Computed values

formula; theory; remark; activation energy E_a (reference: reactants adsorbed separately) [eV]
C₆H₆* + O* → cyclo[CCHCHCHCHCH]* + OH* on the Mo(110) surface; r²SCAN+rVV10//rev-vdW-DF2; the same calculation in rev-vdW-DF2 missed its lab check; 1.54